DFT results

diamond cubic Si [Fd-3m, No. 227], point defect Te_Si, charge +1, spin 1/2, about Td symmetry, nucleus: Si with 4 Si at 2.35 to 2.36 Å, 5.76 Å from the atom with the most spin, mean of 12 alike by DD-PBE0 on HSE06 geometries (remark: probably depends on the cell's size; sensitive to the k-mesh) => net spin on the atom (in its Voronoi cell) 0.005 electrons